{"compound": "amorphous InGaZnO4 cooled from the melt at 270 K/ps", "system": "O atom (bonded to 2 In and 2 Ga; 3.32 Å from the defect) at an O vacancy (charge 0; the missing O was bonded to 2 In and 1 Zn; nearest metals Zn at 1.7 Å, In at 1.8 Å, In at 2.3 Å, Ga at 3.2 Å and Ga at 3.2 Å)", "method": "r2SCAN", "remark": "not checked against measurements; a learned potential made the glass; with the core hole its sign may differ", "initial-state ΔBE(O 1s) vs. the O mean in the defect-free film [eV]": 0.44, "initial-state contribution to the O 1s binding energy shift, referenced to the same atom with no defect present [eV]": -0.01}